DFT results

RPBE//rev-vdW-DF2 run on AlH(CH₃O)* → AlH* + CH₃O* on Al-terminated Al₃Ta(110) (remark: the saddle has no imaginary mode on a rigid slab; the top lies below the separated reactants or products) finished: ETS − EIS, with the adsorbed reactant as initial state = 0.60 eV
one-shot HSE06 on r²SCAN+rVV10 orbitals and geometries run on unsupported 5-cation-layer HfO₂ (211) slab cleaved from the antipolar Pbca phase, orientation given in the axes of a 10.0 × 5.2 × 5.0 Å cell, both faces clean (remark: not checked against measurements) finished: surface formation energy (mean of both faces) = 1.24 J/m², excess energy over the monoclinic bulk crystal (space group P21/c) = 402.7 meV per cation, energy of the parent bulk crystal relative to the bulk monoclinic (P21/c) phase = 56.9 meV per cation
PBEsol ΔSCF on r²SCAN+rVV10 geometries run on OH-terminated amorphous SiO₂ (4.1 OH nm⁻²), surface O atom (bonded to H and Si, and to In of the adsorbate; donating an H bond to O; 0.3 Å below the adsorbate-free surface's top heavy atom) beside intact adsorbed InCl3, at a coverage of 0.69/nm² (remark: its lab check passed, but had no case like this; one small patch, and a learned potential made the glass; the surface is metastable, as it has a lower form) finished: O 1s binding energy (referenced to the vacuum level of the adsorbate-free surface, calibrated to one measured line) = 538.95 eV, O 1s chemical shift referenced to the substrate's own O 1s line = 0.78 eV
DFT-r2SCAN run on the hcp Ru(0001) / 7 atomic planes of N-terminated rock-salt TiN(111) / fcc Rh(111) junction, listed from the bottom up, matched at 9:7:9 surface cells, strained by up to 1.4%, each crystal's close-packed rows turned from the last one's by 19° then 19° (remark: an idealized interface) finished: interlayer spacing between the lower Ru and the TiN = 1.77 Å, shortest Ru-N distance across the bottom TiN/Ru interface = 2.00 Å, shortest Ru-Ti distance across the bottom TiN/Ru interface = 2.83 Å
RPBE run on a C dangling bond (backed by three Si) near the interface of SiO2 on the polar faces of 4H-SiC (model 3), 0.8 Å into the 4H-SiC from interface 2, the C face, (000-1), of 4H-SiC against SiO2, total charge 0, reaction: C• + H2 → C-H + H (remark: one path at one site in one model; the same calculation in HSE06 missed its lab check) finished: energy of the reaction-path starting point relative to the neutral dangling bond and H₂ at infinite separation = 1.15 eV, transition-state energy relative to the isolated neutral dangling bond and gas-phase H₂ = 1.18 eV, final-state energy on the reaction path, measured from the unreacted neutral dangling bond and isolated H₂ = 1.12 eV, reaction energy ΔEr with non-interacting reactants and non-interacting products = 0.44 eV
r²SCAN + T-matrix and Boltzmann transport run on diamond cubic Si [Fd-3m], interstitial B, charge +1, no free-carrier scattering (remark: this method missed its lab check on dopants that give free carriers) finished: critical defect concentration for a 10% drop in κL at 300 K = 1.6e+19 per cm³, critical defect concentration for a 50% drop in κL at 300 K = 4.4e+20 per cm³
optB88-vdW//rev-vdW-DF2 run on the reaction AlH(CH3)Cl* → AlHCl* + CH3* on Al-terminated θ-CuAl2(001) (remark: this method puts whole depositions too far uphill) finished: ΔE_rxn (species adsorbed separately) = 0.17 eV
RPBE//rev-vdW-DF2 run on loss of one Cl atom from adsorbed AlClI₂ to the Al/Ir-terminated IrAl(110) surface, leaving AlI₂* and Cl* (remark: further bonds break past the saddle) finished: ETS − EIS, with the adsorbed reactant as initial state = 0.78 eV, TS energy vs. gas-phase reactant = -1.21 eV
RPBE run on ZnO (zinc oxide) [P6₃mc], wurtzite-type, sheared along [21̄1̄0] on (0001) with the remaining stresses relaxed to zero (remark: the same calculation in r2SCAN missed its lab check) finished: ideal shear strength (first maximum of the true stress) = 7.25 GPa
ωB97X-D3(BJ) run on gaseous TaH(SiH3NC(CH3)3)(N(CH3)2)3 finished: total dipole moment = 2.35 D
DFT-HSE06 run on zinc-blende InP [F-43m], O on P's site next to interstitial H, in its lowest form at each charge finished: lowest eigenvalue of the elastic dipole tensor in charge state +2, with the Fermi level at the VBM (positive for lattice expansion) = 2.3 eV, median eigenvalue of Pij for q = +2 and EF = Ev (positive = lattice expansion) = 6.6 eV, P1 in the +2 charge state for EF = Ev (elastic dipole principal values ordered P1 ≥ P2 ≥ P3, positive for dilatation of the crystal) = 7.8 eV
HSE06 on r²SCAN geometries run on low-density amorphous InGaZnO₄ (5.53 g/cm³), O atom (bonded to 3 In and 1 Zn; 3.19 Å from the defect) at interstitial H (charge -1; as a hydroxyl; nearest metals Zn at 2.4 Å, In at 2.5 Å, In at 2.5 Å, In at 2.6 Å and Ga at 2.9 Å) (remark: such values missed their lab check; a learned potential made the glass; it may ionize in a larger cell; metals trap two of the electrons, and in HSE06 such forms are almost never as stable as charge +1) finished: oxygen-17 quadrupolar coupling C_Q = -2.74 MHz
harmonic transition-state theory on rev-vdW-DF2 run on loss of one H atom from adsorbed CH₃C(CH₂)NC to the Ni/Si-terminated NiSi(111) surface, leaving CH₃C(CH)NC* and H* (remark: this method missed its lab check on barriers; the surface itself rearranges; the barrier may be far too high, as the path may not begin at the reactant's lowest pose) finished: log10 of the forward rate constant in s⁻¹ at 200 °C = -0.4, log10 of the forward rate constant in s⁻¹ at 300 °C = 2.0, log10 of the forward rate constant in s⁻¹ at 400 °C = 3.8, log10 of the reverse rate constant in s⁻¹ at 300 °C, per site at unit coverages = 1.8
optB86b-vdW on r²SCAN geometries run on TiB₂ (titanium diboride) [P6/mmm], tungsten impurity atoms dissolved, rich limits from the elemental reference phases or the onset of spontaneous vacancy formation, neglecting secondary compound phases (remark: the same calculation in r2SCAN missed its lab check; may not be converged with the cell's size; this route is in doubt) finished: equilibrium activation energy Q for diffusion via Ti vacancies in the Ti-rich limit, measured from its lowest-energy site = 12.31 eV, equilibrium activation energy for diffusion by the Ti vacancy mechanism, relative to its most stable site (B-rich limit) = 9.02 eV
HSE06 on r²SCAN geometries run on amorphous-phase Ga₂O₃, Ga atom (neighbours O at 1.85, 1.85 and 1.87 Å; H at 1.59 Å; nearest metal Ga at 2.98 Å; 1.59 Å from the defect) at an O vacancy holding two H (charge +1; as one H on metal and a hydroxyl; the missing O was bonded to 3 Ga; nearest metals Ga at 1.9 Å, Ga at 1.9 Å, Ga at 2.5 Å, Ga at 3.3 Å and Ga at 3.5 Å) (remark: a learned potential made the glass; this form is never the stable one in HSE06) finished: s-channel spin population in the atom's projector augmented-wave sphere = 0.006 electrons, p spin population ρp inside the atom's PAW sphere = 0.005 electrons, d contribution to the atomic spin moment inside the PAW sphere = 0.000 electrons
HSE06-D3//r²SCAN+rVV10 run on Pt(MeCp)Me3 adsorbed on bare α-Al2O3(0001), molecularly adsorbed at 0.73 per nm² (remark: not checked against measurements) finished: adsorption energy (negative if bound) = -1.46 eV
rev-vdW-DF2 run on H at a subsurface interstitial site of the Al/Ni-terminated NiAl(110) surface, 7 H adatoms per cell (10.0 nm⁻²), the most weakly bound one moved to its preferred site between 2.15 and 4.3 Å deep while the rest remain adsorbed (remark: this method missed its lab check on pure metals) finished: energy with respect to surface-adsorbed H = 0.62 eV
DFT-r2SCAN run on Ga-Zn-O in the amorphous phase (Ga:Zn at. ratio 1:2), Ga atom (with a share of the trapped electrons; neighbours O at 1.88, 1.90 and 1.97 Å; nearest metal Zn at 2.39 Å; 3.44 Å from the defect) at an O vacancy holding one H (charge -1; as H on metal; the missing O was bonded to 2 Ga and 2 Zn; nearest metals Ga at 1.8 Å, Zn at 2.6 Å, Zn at 2.8 Å, Zn at 3.3 Å and Zn at 3.4 Å) (remark: not checked against measurements; a learned potential made the glass; metals trap two of the electrons, and in HSE06 such forms are almost never as stable as charge +1; includes a lasting rearrangement of the glass; without the cell's charged background, about 0.2 eV higher per unit of positive charge; with the core hole its sign may differ) finished: initial-state Ga 1s core-level binding energy shift relative to the Ga average in the defect-free film = -0.32 eV, initial-state Ga 1s core-level shift (CLS) from the same atom's binding energy in the pristine structure = -0.42 eV
rev-vdW-DF2 run on substitutional Mo at a site 2.1 Å below the Cu(111) surface (remark: this method missed its lab check on pure metals) finished: substitutional formation energy E_form (Mo supplied by solid molybdenum, Cu removed to solid copper) = 1.93 eV, segregation energy E_seg with respect to the same type of site at a depth of 4.1 Å (negative if this site is favoured) = 0.09 eV
DFT-r2SCAN run on amorphous In-Ga-Zn-O (In:Ga:Zn = 2:1:1), O atom (neighbours Zn at 1.94 Å (which has 4 O), In at 2.07 Å (5 O), In at 2.19 Å (6 O), Ga at 2.32 Å (5 O)), pristine, quenched model 1 (remark: not checked against measurements; a learned potential made the glass) finished: initial-state O 1s core-level binding energy shift relative to the O average in the defect-free film = -0.28 eV
r²SCAN-D4//ωB97X-D3(BJ) run on gas-phase dissociative ionization e⁻ + AlH2(vinyl) → AlH2⁺ + C2H3 + 2 e⁻ (remark: not checked against measurements) finished: 0 K thermochemical limit for the reaction = 10.87 eV
scalar-relativistic Hartree-Fock run on two-atom system of uncharged H and S in free space, most stable electronic state found, E = 0 for the dissociated atoms (remark: not checked against measurements) finished: interaction energy ΔE_int at 0.25 Å = 270.9 eV, interaction energy ΔE_int at 0.3 Å = 192.8 eV, interaction energy ΔE_int at 0.35 Å = 142.8 eV, interaction energy ΔE_int at 0.4 Å = 107.8 eV, interaction energy ΔE_int at 0.45 Å = 81.81 eV, interaction energy ΔE_int at 0.5 Å = 61.97 eV
DFT-r2SCAN run on Mo [Im-3m], cleavage on the (111) plane, cut between atomic planes 0.91 Å apart (remark: not checked against measurements) finished: relaxed W_sep (1×1 cell, total for the two surfaces) = 6.43 J/m², ideal work of separation W_sep to create two unrelaxed surfaces = 7.25 J/m², critical cleavage stress σc for rigid separation = 42.6 GPa, crack opening at the maximum of the traction–separation curve = 0.67 Å, ideal work of separation per severed bond (no relaxation) = 0.65 eV
a collision-limit estimate on ωB97M-V//PBE0-D3(BJ) run on gas-phase reaction InCl2(dmae) → InCl2 + dmae, dmae: 2-dimethylaminoethoxo (remark: not checked against measurements) finished: log₁₀ of the upper-bound high-pressure-limit rate coefficient in s⁻¹ at 200 °C = -22.6, log₁₀ of the upper-bound high-pressure-limit rate coefficient in s⁻¹ at 300 °C = -15.1, log₁₀ of the upper-bound high-pressure-limit rate coefficient in s⁻¹ at 400 °C = -9.8